Simulation summary

* wurtzite AlN (P6_3mc, #186), lithium-on-aluminum substitution, charge +1, spin 3/2, about C3v symmetry, nucleus: Li with 4 N at 2.01 to 2.10 Å, part of the defect, 2.09 Å from the atom with the most spin: HSE06 d-orbital spin population in the atom's PAW sphere 0.001 electrons